Computed values

At the r²SCAN+rVV10 level, tetragonal K2ThBr2Cl4 (I4/mmm, no. 139) shows an average Bader volume of K of 25.1 Å3, an average Bader volume of Th of 19.8 Å3, an average Bader volume of Br of 40.9 Å3 and an average Bader volume of Cl of 35.1 Å3.

According to r2SCAN, cubic La3Mn4Si4 (I-43m, no. 217) has an average Bader volume of La of 23.3 Å3, an average Bader volume of Mn of 13.9 Å3 and an average Bader volume of Si of 25.2 Å3.

At the r2SCAN level, NiAs-type titanium monoantimonide (P63/mmc, no. 194) shows an average Bader volume of Ti of 12.0 Å3 and an average Bader volume of Sb of 32.1 Å3.

At the r²SCAN+rVV10 level, triclinic GaSe2 (P-1, no. 2) shows an average Bader volume of Ga of 14.5 Å3 and an average Bader volume of Se of 31.2 Å3.

At the r2SCAN level, SrFeRhGe2 (I-4m2) shows an average Bader volume of Sr of 17.9 Å3, an average Bader volume of Fe of 14.1 Å3, an average Bader volume of Rh of 20.6 Å3 and an average Bader volume of Ge of 20.8 Å3.

At the r2SCAN level, orthorhombic La2Cr3O12 (Fddd, no. 70) shows an average Bader volume of La of 18.3 Å3, an average Bader volume of Cr of 7.1 Å3 and an average Bader volume of O of 17.2 Å3.

At the r2SCAN level, rhombohedral Mg2Rh3Sn2 (R-3m, no. 166) shows an average Bader volume of Mg of 6.5 Å3, an average Bader volume of Rh of 23.7 Å3 and an average Bader volume of Sn of 19.6 Å3.

At the r2SCAN level, monoclinic CsP2AtO8 (C2/m, no. 12) shows an average Bader volume of Cs of 37.3 Å3, an average Bader volume of P of 3.0 Å3, an average Bader volume of At of 13.9 Å3 and an average Bader volume of O of 17.0 Å3.

According to r2SCAN, ScRuCuAl (Pmmm) has an average Bader volume of Sc of 9.7 Å3, an average Bader volume of Ru of 23.0 Å3, an average Bader volume of Cu of 17.2 Å3 and an average Bader volume of Al of 9.0 Å3.

According to r2SCAN, orthorhombic ScPtAg (Cmcm, no. 63) has an average Bader volume of Sc of 10.1 Å3, an average Bader volume of Pt of 23.6 Å3 and an average Bader volume of Ag of 18.7 Å3.

According to r2SCAN, Zr2N (P-3m1) has an average Bader volume of Zr of 17.7 Å3 and an average Bader volume of N of 12.5 Å3.

According to r²SCAN+rVV10, monoclinic CsICl4 (C2/c, no. 15) has an average Bader volume of Cs of 37.1 Å3, an average Bader volume of I of 28.8 Å3 and an average Bader volume of Cl of 32.3 Å3.

According to r2SCAN, orthorhombic Sr2RhIrGa4 (Amm2, no. 38) has an average Bader volume of Sr of 19.7 Å3, an average Bader volume of Rh of 23.4 Å3, an average Bader volume of Ir of 26.3 Å3 and an average Bader volume of Ga of 20.5 Å3.

According to r2SCAN, rhombohedral SrCa2Ag2Sn2 (R-3m, no. 166) has an average Bader volume of Sr of 21.8 Å3, an average Bader volume of Ca of 16.3 Å3, an average Bader volume of Ag of 30.5 Å3 and an average Bader volume of Sn of 42.3 Å3.

At the r2SCAN level, triclinic PdAg3Au8 (P-1, no. 2) shows an average Bader volume of Pd of 15.8 Å3, an average Bader volume of Ag of 15.3 Å3 and an average Bader volume of Au of 18.1 Å3.

At the r2SCAN level, monoclinic WRuB (C2/m, no. 12) shows an average Bader volume of W of 13.2 Å3, an average Bader volume of Ru of 14.4 Å3 and an average Bader volume of B of 7.0 Å3.

At the r2SCAN level, Ti2Pt2Cu2InAl (P-4m2) shows an average Bader volume of Ti of 9.9 Å3, an average Bader volume of Pt of 24.6 Å3, an average Bader volume of Cu of 14.3 Å3, an average Bader volume of In of 16.6 Å3 and an average Bader volume of Al of 6.4 Å3.

According to r2SCAN, tetragonal SrPt2GaSi (P4/nmm, no. 129) has an average Bader volume of Sr of 17.0 Å3, an average Bader volume of Pt of 25.0 Å3, an average Bader volume of Ga of 15.2 Å3 and an average Bader volume of Si of 12.7 Å3.

At the r2SCAN level, Tutton salt Tl2Mg(SeO4)2·6H2O shows an average Bader volume of Tl of 31.5 Å3, an average Bader volume of Mg of 4.6 Å3, an average Bader volume of H of 1.7 Å3, an average Bader volume of Se of 8.7 Å3 and an average Bader volume of O of 17.7 Å3.

According to r2SCAN, monoclinic NiBiAs (P21/c, no. 14) has an average Bader volume of Ni of 12.9 Å3, an average Bader volume of Bi of 25.3 Å3 and an average Bader volume of As of 21.2 Å3.

At the r²SCAN+U level, triclinic FeTi4(PO4)6 (P-1, no. 2) shows an average Bader volume of Fe of 11.2 Å3, an average Bader volume of Ti of 6.8 Å3, an average Bader volume of P of 2.8 Å3 and an average Bader volume of O of 15.7 Å3.

According to r2SCAN, cubic MgVRh2 (Fm-3m, no. 225) has an average Bader volume of Mg of 4.8 Å3, an average Bader volume of V of 10.2 Å3 and an average Bader volume of Rh of 20.6 Å3.

According to r²SCAN+rVV10, orthorhombic YBi3O4Cl4 (Pmm2, no. 25) has an average Bader volume of Y of 13.0 Å3, an average Bader volume of Bi of 18.2 Å3, an average Bader volume of O of 11.8 Å3 and an average Bader volume of Cl of 26.1 Å3.

At the r2SCAN level, hexagonal La4MgSi3O13 (P63, no. 173) shows an average Bader volume of La of 18.1 Å3, an average Bader volume of Mg of 5.3 Å3, an average Bader volume of Si of 2.8 Å3 and an average Bader volume of O of 14.7 Å3.

At the r2SCAN level, hexagonal Y3Mg3Au2Al (P-62m, no. 189) shows an average Bader volume of Y of 17.6 Å3, an average Bader volume of Mg of 8.3 Å3, an average Bader volume of Au of 41.5 Å3 and an average Bader volume of Al of 46.5 Å3.

At the r²SCAN+rVV10 level, trigonal BiSnSe (P3m1, no. 156) shows an average Bader volume of Bi of 33.4 Å3, an average Bader volume of Sn of 25.5 Å3 and an average Bader volume of Se of 31.6 Å3.

According to r2SCAN, monoclinic Hf2Cu7 (C2/m, no. 12) has an average Bader volume of Hf of 13.8 Å3 and an average Bader volume of Cu of 13.4 Å3.

At the r2SCAN level, rhombohedral Ca2BiSbO6 (R3, no. 146) shows an average Bader volume of Ca of 12.2 Å3, an average Bader volume of Bi of 18.2 Å3, an average Bader volume of Sb of 9.4 Å3 and an average Bader volume of O of 15.0 Å3.

According to r²SCAN+U+rVV10, triclinic TlCu2MoCl8 (P-1, no. 2) has an average Bader volume of Tl of 31.7 Å3, an average Bader volume of Cu of 13.2 Å3, an average Bader volume of Mo of 12.5 Å3 and an average Bader volume of Cl of 27.8 Å3.

At the r²SCAN+rVV10 level, rhombohedral CsNa2LaCl6 (R3, no. 146) shows an average Bader volume of Cs of 38.8 Å3, an average Bader volume of Na of 9.1 Å3, an average Bader volume of La of 21.8 Å3 and an average Bader volume of Cl of 35.9 Å3.

At the r2SCAN level, laffittite (AgHgAsS3) shows an average Bader volume of Ag of 21.0 Å3, an average Bader volume of Hg of 23.6 Å3, an average Bader volume of As of 19.2 Å3 and an average Bader volume of S of 24.1 Å3.

At the r²SCAN+rVV10 level, orthorhombic ordered AgGe0.5Si0.5Se2 (Pmn21, no. 31) shows an average Bader volume of Ag of 22.5 Å3, an average Bader volume of Ge of 22.0 Å3, an average Bader volume of Si of 9.0 Å3 and an average Bader volume of Se of 30.1 Å3.